According to rev-vdW-DF2//r²SCAN+rVV10, gaseous GaF2I (remark: only r2SCAN+rVV10 has a lab check's verdict) has a dimerisation energy per dimer, negative if bound of -1.43 eV.

At the RPBE//r²SCAN+rVV10 level, gaseous AlF(NMe2)2 (remark: only r2SCAN+rVV10 has a lab check's verdict) shows a dimerisation energy per dimer, negative if bound of -1.69 eV.

At the rev-vdW-DF2//r²SCAN+rVV10 level, gaseous InF(OCH3)2 (remark: only r2SCAN+rVV10 has a lab check's verdict) shows a dimerisation energy per dimer, negative if bound of -2.03 eV.